Compound	Space group	System	Method	Remark	Surface energy [J m⁻²]
CaAu4Ag2(101) surface	I4/mmm, #139	8.5 Å slab	LDA	doubtful: it includes the strain energy of another functional's geometry	1.3
HgZnSeTe(010) surface	Pmn2_1, #31	8.7 Å slab	optPBE-vdW	doubtful: it includes the strain energy of another functional's geometry	0.2
CaTl2I4(100) surface	C2/m, #12	6.5 Å slab	SevenNet-l3i5 (machine-learned potential)	-	0.0
BaMn2PAs	I4mm	(100) surface, 3.8 Å film	MACE-MPA-0 (machine-learned potential)	-	1.1
KNa2P(110) surface	Fm-3m, #225	7.6 Å slab	SCAN+rVV10	doubtful: it includes the strain energy of another functional's geometry	0.6
Mg4Au2Sn(10-11) surface	R-3m, #166	11.9 Å slab	WC	doubtful: it includes the strain energy of another functional's geometry	1.0
Zr3Zn2O(001) surface	P4_132, #213	3.6 Å slab	optPBE-vdW	doubtful: it includes the strain energy of another functional's geometry	1.8
InAl2Sb3(010) surface	Imm2, #44	20.0 Å slab	PBEsol	-	0.6